{"compound": "adsorbed tungsten cluster of 6 atoms on the clean Ta-terminated θ-TaN(0001) surface", "system": "lowest form found, unreacted with the surface", "method": "r2SCAN+rVV10", "remark": "this method missed its lab check; a larger cell may hold a lower, longer shape; the program warned about an electronic state; the slab's magnetism may be an artefact", "−E_form per atom of the adsorbed cluster, relative to isolated adatoms (positive = stable) [eV]": 0.70, "energy to remove one atom from the cluster as an isolated adatom [eV]": 0.96, "energy per metal atom referenced to the bulk phase of the metal [eV]": 1.17, "binding energy per atom relative to free atoms (positive = bound) [eV]": 7.18, "fragmentation energy into adsorbed clusters of 4 and 2 atoms [eV]": 0.56, "fragmentation energy into adsorbed clusters of 3 and 3 atoms [eV]": 1.17}
{"compound": "amorphous InGaZnO4 of low density (5.24 g/cm³)", "system": "O atom (bonded to 2 Ga and 1 Zn; 3.33 Å from the defect) at interstitial H (charge +1; as a hydroxyl; nearest metals Ga at 2.4 Å, Zn at 2.7 Å, Zn at 2.9 Å, Zn at 2.9 Å and Ga at 3.1 Å)", "method": "r2SCAN meta-GGA", "remark": "such values missed their lab check; a learned potential made the glass", "¹⁷O quadrupole coupling constant (C_Q) [MHz]": -3.90, "asymmetry ηQ of the quadrupole coupling tensor": 0.86}
{"compound": "clean (110) surface of molybdenum", "system": "C atom (in CH3N; bonded to 3 H and N) of the adsorbed product of the step NMe2* → NMe* + CH3* (earlier: NMe2 is adsorbed alone), coverage 0.89 per nm²", "method": "r2SCAN ΔSCF on r2SCAN+rVV10 geometries", "remark": "not checked against measurements; the product may have lower forms", "core-level C 1s binding-energy shift (relative to C bonded to 3 H and N in gaseous HNMe2, after adding the adsorbate-free surface's work function) [eV]": -1.50, "initial-state part of the C 1s shift (relative to C bonded to 3 H and N in gaseous HNMe2, after adding the adsorbate-free surface's work function) [eV]": 1.19, "final-state (screening) part of the C 1s shift (relative to C bonded to 3 H and N in gaseous HNMe2, after adding the adsorbate-free surface's work function) [eV]": -2.69}
{"compound": "fcc-Al(111)/CsCl-structured IrAl(110) heterointerface", "system": "listed from the bottom up, matched at 13:7 surface cells, strained by up to 1.1%, close-packed rows parallel", "method": "r2SCAN meta-GGA", "remark": "an idealized interface", "d_int between the lower Al and the upper IrAl [angstrom]": 2.24, "shortest Al-Al distance (between the lower Al and the upper IrAl) [Å]": 2.70, "d_min(Al–Ir) across the lower Al/upper IrAl interface [angstrom]": 2.54}
{"compound": "AlBrCl₂* → AlCl₂* + Br* on the Al-terminated Al₃Ta(110) surface", "method": "harmonic transition-state theory on rev-vdW-DF2", "remark": "this method missed its lab check on barriers", "log₁₀ of the forward rate constant kf (s⁻¹) at 200 °C": 7.9, "log₁₀ of the forward rate constant kf (s⁻¹) at 300 °C": 8.8, "log₁₀ of the forward rate constant kf (s⁻¹) at 400 °C": 9.4, "log10 of the reverse rate coefficient in s⁻¹ per surface site at 300 °C, for unit coverages of the reacting species": 11.5, "log₁₀ of the surface reaction probability per collision from the gas phase at 300 °C": 0.0}
{"compound": "a-In–Ga–Zn–O with cation ratio In:Ga:Zn = 2:1:2", "system": "H atom (neighbours Ga at 1.75 Å (which has 4 O), Ga at 1.87 Å (4 O); nearest O at 2.56 and 2.60 Å) at an O vacancy holding one H (charge 0; as H on metal; the missing O was bonded to 2 In and 1 Ga; nearest metals Ga at 1.6 Å, In at 1.8 Å, In at 3.2 Å, Ga at 3.2 Å and Zn at 3.5 Å)", "method": "HSE06 on r2SCAN geometries", "remark": "a learned potential made the glass; this form is never the stable one in HSE06", "s-channel spin population in the atom's projector augmented-wave sphere [electrons]": 0.026}
{"compound": "electron-impact dissociative attachment of CF₂Br gas forming CFBr and F⁻", "method": "r2SCAN-D4//ωB97X-D3(BJ)", "remark": "not checked against measurements", "Eth (thermochemical, 0 K) [eV]": 0.98}
{"compound": "clean Si(001)-2x1 with its in-plane lattice constant changed by +3.0%", "system": "reaction C (adatom) + Si (top layer) → C (top layer) + Si (adatom) (an adatom's exchange into the top layer), 2.51 nm² cell", "method": "rev-vdW-DF2//r2SCAN+rVV10", "remark": "not checked against measurements; a bare dimer is flat rather than buckled in some state; on this stretched face a flat dimer may be lower", "barrier height [eV]": 0.89, "ΔE‡_rev [eV]": 1.13}
{"compound": "GeO₂ glass", "system": "reaction Ge-O + H2O → Ge-OH + H-O of one molecule with one Ge-O bond, at one 1.75 Å bond picked as typical, with the attacked Ge bonded to 4 O, and the leaving O to 2 Ge at an angle of 132° to the bond, at the transition state", "method": "r2SCAN+rVV10", "remark": "a learned potential made the glass; the attacked bond doesn't fully break", "Bader atomic charge Q of the attacked germanium centre [e]": 2.52, "net atomic charge of the leaving O from Bader analysis [e]": -1.29, "Bader charge q of the O from the incoming molecule [e]": -1.25, "atoms-in-molecules (AIM) net charge of the transferred hydrogen [e]": 0.66}
{"compound": "gas-phase electron-impact dissociative ionization e + PCl₂Br → PCl₂⁺ + Br + 2e", "method": "r2SCAN-D4//ωB97X-D3(BJ)", "remark": "not checked against measurements", "Eth (thermochemical, 0 K) [eV]": 11.31}
{"compound": "bare tungsten(110)", "system": "reaction Si(nPr)(OMe)3 → C6H15O3Si* + H* (by C-H scission; Si(nPr)(OMe)3 = trimethoxy(propyl)silane), 1.13 nm² cell, gas at 10 Pa", "method": "transition-state theory on r2SCAN+rVV10", "remark": "this method missed its lab check on sticking probabilities; the adsorbed molecule has a nearly broken bond; with estimated vibrations", "Arrhenius Ea of the reaction from the adsorbed state at 250 °C [eV]": 0.43, "lg(A/s⁻¹) for the forward reaction of the adsorbed reactant, T = 250 °C": 13.6, "log10 of the rate constant from the adsorbed state in s⁻¹ at 250 °C": 9.4}
{"compound": "a-In–Ga–Zn–O with cation ratio In:Ga:Zn = 10:1:1", "system": "O atom (bonded to 2 In and 1 Zn; 3.22 Å from the defect) at an O vacancy (charge +2; the missing O was bonded to 3 In; nearest metals In at 2.3 Å, In at 2.5 Å, In at 3.0 Å, In at 3.2 Å and In at 3.5 Å)", "method": "r2SCAN meta-GGA", "remark": "not checked against measurements; a learned potential made the glass; without the cell's charged background, about 0.2 eV higher per unit of positive charge; with the core hole its sign may differ", "initial-state O 1s core-level shift (CLS) from the mean O binding energy in the defect-free film [eV]": -0.45, "initial-state O 1s core-level binding energy shift relative to the same atom in the defect-free structure [eV]": 0.05}
{"compound": "antipolar orthorhombic (Pbca) ZrO2 with Gd on 12.5% of the cation sites, Ti on 6.25% of the cation sites and compensating vacancies on 3.12% of the O sites", "system": "stress-free, one quasi-random Zr26Gd4Ti2O62 cell", "method": "HSE06 on r2SCAN+rVV10 geometries", "remark": "not checked against measurements; 4f levels left out", "theoretical band gap (counting any defect levels) [eV]": 4.5}
{"compound": "amorphous InZnO_x (In/Zn = 1/3)", "system": "O atom (bonded to 1 In and 3 Zn; 3.44 Å from the defect) at interstitial H (charge -1; as a hydroxyl; nearest metals Zn at 2.2 Å, Zn at 2.3 Å, Zn at 2.4 Å, Zn at 2.6 Å and In at 2.8 Å)", "method": "r2SCAN meta-GGA", "remark": "not checked against measurements; a learned potential made the glass; it may ionize in a larger cell; metals trap two of the electrons, and in HSE06 such forms are almost never as stable as charge +1; without the cell's charged background, about 0.2 eV higher per unit of positive charge; with the core hole its sign may differ", "initial-state O 1s core-level shift (CLS) from the mean O binding energy in the defect-free film [eV]": -0.25, "initial-state O 1s core-level binding energy shift relative to the same atom in the defect-free structure [eV]": -0.23}
{"compound": "dissociative ionization of gaseous GeF₂ into GeF + F⁺ + 2 e⁻ by electron impact", "method": "PBE0-D3(BJ)//ωB97X-D3(BJ)", "remark": "not checked against measurements", "Eth (thermochemical, 0 K) [eV]": 22.93}
{"compound": "gas-phase electron-impact dissociative ionization CaBr + e⁻ → Ca⁺ + Br + 2e⁻", "method": "B2GP-PLYP-D3(BJ)//ωB97X-D3(BJ)", "remark": "not checked against measurements", "Eth (thermochemical, 0 K) [eV]": 9.57}